Q: What does r2SCAN+rVV10 give for a short-circuited metal-insulator-metal stack (metal: Pt(111), insulator: wurtzite Al0.67Sc0.33N(0001)) (8 cation planes thick, ordered alloy with zigzag chains of the rarer cation, fcc Pt strained to fit the film, abrupt single-domain model, polarized from bottom to top, with one N vacancy in the layer of cation plane 7 from the bottom, one per 55 Å², neutral cell, planes counted from the interface that the polarization points away from) (remark: not checked against measurements)?
A: The mean cation Bader charge in cation plane 7 is 1.99 e and the mean cation Bader charge in cation plane 8 is 2.18 e.

Q: What does HSE06 + transition-state theory with a kT/h prefactor give for a Si dangling bond back-bonded to three Si atoms near the HfSiO4/Si(001) interface (0.5 Å into the Si from interface 2, the lower (001) face of Si against HfSiO4, total charge 0, reaction: Si-H → H in one of that atom's back bonds) (remark: one path at one site in one model; this method missed its lab check)?
A: The log10 of the zero-point-corrected forward rate per second (at 125 °C) is -7.6 and the log10 of the zero-point-corrected forward rate per second (at 400 °C) is 1.0.

Q: What does r2SCAN ΔSCF on HSE06 geometries give for a Si atom (bonded to 4 Si at 2.35 to 2.38 Å; 3.8 Å from the defect's centre; 9.3 Å into the Si from the interface) at a Si vacancy (charge 0; 9.3 Å into the Si from the interface) in a stack of Si3N4/Si(001) (remark: atoms' shifts narrowly missed their lab check; one small model of the interface; the frozen core made Si's shifts 12% too large in test molecules)?
A: The core-level Si 2p binding-energy shift (relative to the same atom without the defect) is -0.16 eV.

Q: What does r²SCAN give for antipolar orthorhombic (Pbca) ZrO2 with Ta on 6.25% of the cation sites and N on 3.12% of the anion sites (stress-free, one quasi-random Zr30Ta2O62N2 cell) (remark: not checked against measurements)?
A: The shortest edge of the pseudocubic cell is 5.037 Å, the middle edge of the pseudocubic cell is 5.094 Å and the longest edge of the pseudocubic cell is 5.259 Å.

Q: What does r2SCAN+rVV10 give for the P21/c monoclinic phase of Hf0.5Zr0.5O2 with La dopants on 9.38% of cation sites and P co-dopants on 9.38% (0 GPa, Hf13Zr13La3P3O64 quasirandom supercell, single configuration) (remark: not checked against measurements)?
A: The mean optical permittivity is 4.47.

Task: estimate the r2SCAN on r2SCAN+rVV10 geometries result for a surface Cu atom (bonded to 8 Cu, and to C of the adsorbate; level with the adsorbate-free surface's top heavy atom; one of 4 alike) beside reacted Mo(CO)6 (split into C5MoO5 (on Cu) and CO (on Cu)) on Cu(100) (clean surface) (θ = 0.99 nm⁻²) (remark: other products may be lower).
Answer: Bader charge of Cu (ground state) 0.12 e and Bader charge of Cu (with the core hole, counting its charge) 0.58 e

Q: What does optB88-vdW//rev-vdW-DF2 give for the reaction HfCp(NH)* + H* → Hf(NH)* + CpH* on Hf/N-terminated HfN(100) (remark: the same calculation in rev-vdW-DF2 missed its lab check; the saddle is only one stage's, and another may be higher; DFT didn't follow the whole path)?
A: The activation barrier from the separately adsorbed reactants is 1.88 eV.

Q: What does PW6B95-D3(BJ)//ωB97X-D3(BJ) give for the gas-phase abstraction Ru(C6H6)(chd) + Br → Ru(cyclo[CH2CHCHCHCHCH])(C6H6) + HBr (chd: 1,3-cyclohexadiene) (remark: the same calculation in ωB97M-V missed its lab check on transition metals' reaction enthalpies)?
A: The reaction enthalpy at 298 K is -15.0 kJ/mol.

Q: What does PBEsol on HSE06 geometries give for substitutional Zr on the Si site next to substitutional Zr on the Si site in α-quartz silicon dioxide in #154 (charge +1, spin 1/2, about C1 symmetry, nucleus: O with 2 Zr at 2.10 to 2.17 Å, with the most spin)?
A: The isotropic ¹⁷O hyperfine coupling a is -21.5 MHz, the axial ¹⁷O hyperfine coupling b (A∥ = a + 2b) is -105 MHz, the quadrupole coupling eQVzz/h of ¹⁷O is -11.9 MHz and the net spin on the atom (in its Voronoi cell) is 0.735 electrons.

Q: What does r2SCAN ΔSCF on HSE06 geometries give for an O atom (bonded to 1 Si at 1.60 Å and 2 Hf at 2.09 to 2.23 Å; 0.1 Å into the amorphous HfO2 from the SiO2/HfO2 interface nearest the channel's lower face) in a stack of HfO2/SiO2 bilayer on (001)-oriented Si0.5Ge0.5 epitaxially strained to the Si lattice (remark: atoms' shifts narrowly missed their lab check; one small model of the interface; the alloy is an ordered stand-in; includes this model's interface dipole)?
A: The core-level O 1s binding-energy shift (relative to the mean line inside the amorphous SiO2 on the channel's upper face) is -0.58 eV.

Task: estimate the r2SCAN+rVV10//rev-vdW-DF2 result for AlH3(N(CH3)3) adsorbed on Al-terminated RuAl(100) precovered with 1.9 dmbd per nm² (1.61 nm² cell, dmbd: 2,3-dimethylbutadiene) (remark: the same calculation in rev-vdW-DF2 missed its lab check on clean surfaces; the clean surface's cell may differ in width).
Answer: change in adsorption energy from the clean surface (positive if weaker) 0.10 eV

Q: What does r²SCAN give for interstitial F in sphalerite zinc telluride (at the energy minimum of the migration path) (remark: not checked against measurements)?
A: The relaxation volume (charge -1, Fermi level at the valence band top) is 3.5 Å³ and the relaxation volume (charge -1, Fermi level at the conduction band bottom) is -12.6 Å³.